Simulation summary

| Crystal | Space group | System | Method | Remark | E_onset (α = 10 μm⁻¹) [eV] | Optical reflectance for 589 nm light [%] | Index of refraction n for 589 nm light | Imaginary part of the refractive index at 589 nm | Index of refraction n for 193 nm light | Imaginary part of the refractive index at 193 nm | measured |
|---|---|---|---|---|---|---|---|---|---|---|---|
| Ga3Al5PAs7 | Pm | - | r2SCAN | - | 2.726 | 30.49 | 3.464 | 0.078 | 1.389 | 2.815 | - |
| In₄GaB₂P₇ | Imm2, #44 | (010) biaxial strain, ε∥ = +3%, ε⊥ = 0 | HSE12 | - | 2.752 | 30.75 | 3.486 | 0.101 | 1.986 | 2.858 | - |
| P₂S₃ | P2₁/m, #11 | - | rev-vdW-DF2 | doubtful: so small a gap may close between the k-points | 0.723 | 54.03 | 3.625 | 3.187 | 1.456 | 1.855 | - |
| SnGeIn₂O₅ | P3m1, #156 | - | HSE06 | - | 1.621 | 25.02 | 2.768 | 0.753 | 1.964 | 1.600 | - |
| Cd₂Zn₃S₄Te | R3m, #160 | - | M08-SO | - | 4.651 | 16.59 | 2.374 | 0.012 | 3.135 | 0.922 | - |
| SrPbZn₂O₂S₂ | P3m1, #156 | ε = +2.4% along [112̄0], all other strain components zero | HSE06 | - | 4.001 | 16.98 | 2.402 | 0.000 | 2.306 | 1.486 | - |
| BaCaMg₄As₄ | Cmmm, #65 | - | SCAN | - | 2.203 | 36.67 | 4.046 | 0.305 | 1.205 | 2.204 | - |
| AgGaSO | P1, #1 | P1 chemical order, 55% hetero-pairs | evGW@r2SCAN | doubtful: a label or description may not fit the structure that was computed | 3.942 | 16.00 | 2.333 | 0.000 | 2.482 | 1.049 | - |
| reidite (ZrSiO4) | I41/a | at 16 GPa | PBEsol | - | 4.676 | 14.00 | 2.196 | 0.000 | 2.697 | 0.575 | ZrSiO4 (zircon, I41/amd) at ambient pressure: refractive index 1.93 (at 589 nm, single value listed) |
| Cd2MgWO6 | P21/c | - | TPSS | - | 3.108 | 20.74 | 2.672 | 0.000 | 1.584 | 0.853 | - |
| Sc₃AsS₃ | Cm, #8 | - | GW (G₀W₀@r2SCAN) | - | 3.556 | 16.33 | 2.356 | 0.000 | 1.869 | 1.929 | - |
| N | C222₁, #20 | under 1 GPa | rev-vdW-DF2 | - | 7.589 | 3.972 | 1.498 | 0.000 | 1.722 | 0.000 | N2 (solid) at ambient pressure: refractive index 1.22 (at 488 nm, 60 K) |